| Formula | Symmetry | System | Functional | Remark | Result |
|---|---|---|---|---|---|
| atomic O adsorbed on amorphous SiO2 with 4.1 Si-CH3 per nm² | - | coverage 0.69 per nm², reacted: CH3O (with CH3 from the surface, on Si) | RPBE-D3//r2SCAN+rVV10 | not checked against measurements; one small patch, and a learned potential made the glass; other products may be lower | adsorption energy of the reacted state relative to the gas-phase molecule (negative if exothermic) -5.20 eV |
| aqueous cleavage of the Si-H bond of Si(OH)-H on an edge of a ten-atom cage cut from silicon and capped with H, as on a (100) face (a cluster model of silicon) by water | - | associative route in pure H₂O, 3 explicit waters in addition to the reactants | r2SCAN-D4/SMD//B3LYP-D4 | this method missed its lab check; the change with temperature is unreliable | log10 of the per-bond transition state theory rate in s⁻¹ at 80 °C in pure H2O -1.2; log10 of the per-bond transition state theory rate in s⁻¹ at 160 °C in pure H2O -0.3 |
| the reaction PF2* → PF* + F* on Al/Ni-terminated NiAl(110) | - | - | RPBE//rev-vdW-DF2 | - | forward activation barrier from the adsorbed reactant 0.15 eV |
| Pca2₁ ZrO₂ with 6.25% Ce on the cation sites | - | (111) thin film, in-plane biaxial strain -2%, one Zr₃₀Ce₂O₆₄ quasirandom supercell, homogeneous ferroelectric switching along the polar/spacer layer-exchange path | PBEsol | the same calculation in r2SCAN+rVV10 missed its lab check; real films switch at far lower fields | intrinsic coercive field from max. dE/dP along the path, forward switching 5.9 MV/cm; Ec,int from the path's maximum slope, backward direction 5.9 MV/cm |
| MoOI3 adsorbed on Mo(110) precovered with 8.0 O per nm² | - | 1.12 nm² cell | rev-vdW-DF2 | the layer rearranges into a higher form than its reference, and a lower one may exist | minimum Mo-Mo bond length between adsorbate and surface 2.53 Å; minimum adsorbate–surface I–Mo distance 2.86 Å; minimum adsorbate–surface O–Mo distance 2.07 Å; length of the longest Mo-I bond within the adsorbed species 2.86 Å; Mo–O bond length in the adsorbate 2.13 Å |
| S substituting for Al at the coincidence interface of RuAl(110) with Ta-terminated WC-type TaN(0001) | - | one solute atom per 1.51 nm², matched at 6:10 surface cells, rotated by 24.7°, TaN strained by 1.6% and -0.5% | PBEsol | the same calculation in r2SCAN missed its lab check; an idealized interface, with no sites tried inside the TaN; the conductor would break within itself first | Rice-Wang ΔW_sep per solute, solute retained on the cleaved TaN surface (< 0 embrittling) -0.48 eV |
| gaseous Pt(acac) | - | name: (acetylacetonato)platinum | binary-encounter-Bethe (BEB) theory on Hartree-Fock orbitals with an ωB97M-V threshold | not checked against measurements; Hartree-Fock's electronic state may differ from DFT's | total electron-impact ionization cross section Q_ion(50 eV) 19.0 Å²; total electron-impact ionization cross section Q_ion(70 eV) 20.4 Å²; total electron-impact ionization cross section Q_ion(100 eV) 20.3 Å²; total electron-impact ionization cross section Q_ion(200 eV) 16.6 Å²; total electron-impact ionization cross section Q_ion(500 eV) 10.0 Å²; total electron-impact ionization cross section Q_ion(1000 eV) 6.15 Å² |
| aqueous Si–N bond cleavage in Si(NH₂)₂(OH)-N(SiH₃)₂ (Si3N4 cluster model) by H2O with the assistance of H₃PO₄ | - | plus 3 explicit H2O, etchant conc. 1 M, proceeding associatively | ωB97M-V/C-PCM//B3LYP-D4 | this method missed its lab check | Gibbs energy change ΔG for forming the prereaction complex from the separated reactants at 25 °C 12.1 kJ mol⁻¹; ΔG‡(TS1) vs. separated reactants (Si–O formation, 25 °C) 10.7 kJ mol⁻¹; Gibbs free energy of the first intermediate (adduct) relative to the separated reactants at 25 °C -21.3 kJ mol⁻¹; relative Gibbs energy of TS2 (hydrogen transfer, 25 °C, separated reactants as zero) 7.4 kJ mol⁻¹; Gibbs free energy of the second intermediate (adduct) relative to the separated reactants at 25 °C -38.1 kJ mol⁻¹; Gibbs energy of the third activated complex (Si-O bond forming) minus the summed Gibbs energies of the individual reactants at 25 °C -18.6 kJ mol⁻¹ |
| Mo(N(CH3)2) adsorbed on Mo/Si-terminated tetragonal MoSi2(110) | - | - | rev-vdW-DF2 | - | Bader net charge Q_ads 0.21 e; ΔΦ_ads at an area of 1.25 nm² per adsorbate -0.46 eV; highest unscaled harmonic adsorbate frequency ω_max 3024 1/cm |
| the gas-phase reaction MnCl3 → MnCl2 + Cl | - | - | CCSD(T)//PBE0-D3(BJ) | a large T1 diagnostic | bond dissociation enthalpy at 298 K 152.4 kJ mol⁻¹ |
| a-Ga₂O₃ | - | one H2 molecule, at the minimum-energy site of one simulation cell, centre 2.31 Å from the closest atom of the guest-free glass, closest contact H···O = 2.18 Å | r2SCAN on r2SCAN+rVV10 geometries | not checked against measurements; a learned potential made the glass; for the intact gas, which may also react with the glass; a lower site may be missing | dissolution energy (referenced to the free gas, negative if favorable) 0.39 eV |
| gaseous SiF(OMe) | - | name: fluoro(methoxo)silicon | ωB97X-D3(BJ) | - | Hirshfeld charge of the silicon atom 0.35 e; Hirshfeld charge of the fluorine atom -0.22 e; Hirshfeld fragment charge of CH3O -0.13 e |
| bare α-Al2O3(0001) | - | surface Al atom (bonded to 3 O, and to S of the adsorbate; 0.3 Å above the adsorbate-free surface's top heavy atom) beside intact adsorbed H2S, coverage 0.73 per nm² | r2SCAN ΔSCF on r2SCAN+rVV10 geometries | its lab check passed, but had no case like this; at best metastable, as a reacted form is lower | Al 2p3/2 binding energy shift relative to the substrate peak -0.10 eV; Al 2p3/2 XPS shift due to initial-state effects, measured from the substrate's own peak -0.37 eV; relaxation contribution to the Al 2p3/2 chemical shift with respect to the substrate peak 0.27 eV |
| Zn segregant at the Ti-terminated Ru(0001)/TiN(111) coincidence interface | - | 1 solute per 1.01 nm², 16:13 surface unit cell match, twist angle 13.9°, TiN strain 0.3% and 0.3% | PBEsol | the same calculation in r2SCAN missed its lab check; an idealized interface, with no sites tried inside the TiN; the conductor would break within itself first | Rice-Wang ΔW_sep per solute, solute retained on the cleaved TiN surface (< 0 embrittling) -0.27 eV |
| hydroxylated monoclinic HfO2(001), with 7.6 bridging OH per nm² | - | surface O atom (bonded to 3 Hf; 1.7 Å below the surface's top heavy atom; one of 4 alike) | HSE06 ΔSCF on r2SCAN+rVV10 geometries | its lab check passed, but had no case like this | vacuum-referenced O 1s core-level binding energy calibrated against one experimental peak 535.21 eV; O 1s binding energy shift relative to the substrate peak -0.11 eV |
| Be-doped wurtzite ZnO with Be on 25% of cation sites | - | single-domain, fully relaxed Zn₃₆Be₁₂O₄₈ supercell, one special quasi-random structure | r2SCAN | the same calculation in r2SCAN+rVV10 missed its lab check | d31 -3.8 pm/V; d15 -7.8 pm/V |
| the aqueous cleavage of the Si-O bond of SiH-O at a corner of the cage Si4O6, whose other corners bear H (a cluster model of hydrogen silsesquioxane) by HF with H3O⁺ | - | 3 further explicit waters, etchant at 1 mol/L, its parts already together, associative path | r2SCAN-D4/SMD//B3LYP-D4 | this method missed its lab check | ΔG‡(25 °C, largest rise from reactants or any earlier minimum) 41.4 kJ mol⁻¹; log10(k_Eyring/s⁻¹) per bond at 25 °C with 1 mol/L pre-associated etchant 5.5 |
| beryllium- and germanium-codoped wurtzite AlN, with 8.33% and 8.33% of cation sites occupied, respectively | - | single-domain, fully relaxed Al₄₀Be₄Ge₄N₄₈ supercell, one special quasi-random structure | r2SCAN | not checked against measurements | C11 401 GPa; C12 133 GPa; C13 102 GPa; C33 375 GPa; C44 121 GPa |
| indium zinc oxide (amorphous, 2 In per 1 Zn) | - | O atom (of a hydroxyl; neighbours In at 2.19 Å (which has 7 O), In at 2.29 Å (4 O), In at 2.43 Å (5 O); H at 1.000 Å; 1.0 Å from the defect) at interstitial H (charge -1; as a hydroxyl; nearest metals In at 2.5 Å, Zn at 2.6 Å, In at 2.7 Å, In at 2.9 Å and In at 2.9 Å) | HSE06 ΔSCF on r2SCAN geometries | a learned potential made the glass; it may ionize in a larger cell; metals trap two of the electrons, and in HSE06 such forms are almost never as stable as charge +1; includes a lasting rearrangement of the glass; without the cell's charged background, about 0.2 eV higher per unit of positive charge | O 1s binding energy relative to the average for oxygen in the defect-free film 0.52 eV |
| gaseous Rh(EtCp)(C2H4) | - | name: (ethylcyclopentadienyl)(ethylene)rhodium | B2GP-PLYP-D3(BJ)//ωB97X-D3(BJ) | not checked against measurements | vertical ionisation energy (VIE) 6.83 eV; adiabatic ionisation potential (AIP) 6.53 eV; EA (vertical) 0.59 eV; AEA 0.87 eV; vertical detachment energy (VDE) of the anion 1.42 eV |
| Br-loss channel forming SiFBr⁻ in DEA to gaseous SiFBr₂ | - | - | r2SCAN-D4//ωB97X-D3(BJ) | not checked against measurements | reaction threshold energy from thermochemistry at 0 K 1.33 eV |
| gaseous Zn(StBu) | - | name: (tert-butanethiolato)zinc | ωB97M-V//ωB97X-D3(BJ) | not checked against measurements | adiabatic ionisation potential (AIP) 7.49 eV |
| second intermediate in the aqueous cleavage of the Mo-O bond of MoO2(OH)-OMoO2OH (a cluster model of MoO3) by two HF | - | 3 further explicit waters, etchant at 1 mol/L, its parts already together, a path on which the metal first binds the new group; at this point: with the bond whole and a new group other than water on the metal | ωB97M-V/SMD//B3LYP-D4 | - | Mo–O(leaving group) Wiberg bond index 0.54; net atomic charge of the molybdenum centre from intrinsic atomic orbitals 1.95 e; q_IAO(leaving O) -0.79 e |
| a-InGaZnO₄ cooled at a rate of 3 × 10¹² K/s | - | O atom (bonded to 1 In, 2 Ga and 1 Zn; 2.95 Å from the defect) at an O vacancy (charge +2; the missing O was bonded to 3 Ga; nearest metals Ga at 1.7 Å, Ga at 2.1 Å, Ga at 2.7 Å, Ga at 2.7 Å and In at 3.3 Å) | LAK on r2SCAN geometries | such values missed their lab check; a learned potential made the glass; includes a lasting rearrangement of the glass | ¹⁷O NMR quadrupolar coupling parameter C_Q -2.38 MHz |
| a-InGaZnO (In:Ga:Zn = 2:3:1) | - | O atom (bonded to 2 In and 2 Ga; 3.30 Å from the defect) at interstitial H (charge -1; as a hydroxyl; nearest metals Ga at 2.5 Å, In at 2.5 Å, Ga at 2.6 Å, Ga at 3.0 Å and Ga at 3.0 Å) | r2SCAN | not checked against measurements; a learned potential made the glass; it may ionize in a larger cell; metals trap two of the electrons, and in HSE06 such forms are almost never as stable as charge +1; without the cell's charged background, about 0.2 eV higher per unit of positive charge; with the core hole its sign may differ | initial-state O 1s core-level binding energy shift relative to the O average in the defect-free film 0.04 eV; initial-state contribution to the O 1s binding energy shift, referenced to the same atom with no defect present 0.06 eV |
| AlN(101̄0) surface with each top-layer Al capped by one NH₂ and each top-layer N by one H | - | band of the N-H stretch of weakly hydrogen-bonded NH bonded to three Al (one mode per cell) at the reacting site after the step N-H* + HfCl4 → N-HfCl3* + HCl, 0.9 nm² surface cell | rev-vdW-DF2 | the product may have lower forms | average bond length for the stretching mode 1.037 Å |
| zinc-blende BP | - | antimony dopant on a boron site (Sb_{B}), each chemical potential set to the energy per atom of the pure element | r2SCAN with HSE06 band edges | not converged with the cell's size; an unsure finite-size correction; not checked against measurements | formation energy with the Fermi level at midgap 6.45 eV; energetically most favorable charge state, Fermi level halfway between VBM and CBM 2 e |
| PtAl | P2₁3, no. 198 | freestanding 0.75-nm-diameter nanowire oriented along the [111] direction, 26-atom Al₁₃Pt₁₃ repeat unit, axial transport at 300 K | PBEsol + non-self-consistent spin-orbit coupling on rescaled r2SCAN geometries | not checked against measurements; partly reconstructed from the ideal cut; very sensitive to the Fermi level | Sharvin conductance 1.82 G₀; Sharvin conductance per unit area 0.317 ×10¹⁵ S/m²; specific ballistic conductance (G/A) divided by its bulk value 1.57; fraction of bulk conductivity at the same constant scattering time 1.03 |
| isolated neutral Ga–Cd atom pair | - | lowest state found, V(r)/(Z_1Z_2e²/4πε_0r) | scalar-relativistic r2SCAN | not checked against measurements | screening function at r = 0.3 Å 0.129; screening function at r = 0.35 Å 0.101; screening function at r = 0.4 Å 0.0806; screening function at r = 0.45 Å 0.0652; screening function at r = 0.5 Å 0.0516; screening function at r = 0.6 Å 0.0331 |
| initial adduct of HfCl₄ with Si(OH)(NH₂)₃ in their gas-phase reaction to form Hf(OSi(NH₂)₃)Cl₃ and HCl | - | singlet; second reactant: a molecular model of a silanol on nitride; surface modeled: silicon nitride | ωB97M-V//ωB97X-D3(BJ) | not checked against measurements | enthalpy at 298 K with respect to the infinitely separated reactants -138.7 kJ mol⁻¹ |
| Cl-loss channel forming CF₂I⁻ in DEA to gaseous CF₂ClI | - | - | PBE0-D3(BJ)//ωB97X-D3(BJ) | not checked against measurements | reaction threshold energy from thermochemistry at 0 K 1.04 eV |
| hexagonal La₂O₃ | - | carbon dopant on a lanthanum site (C_{La}) | r2SCAN with HSE06 band edges | a further charge may be stable; this method missed its lab check | most positive thermodynamically stable charge state 1 e; lowest stable defect charge state -1 e |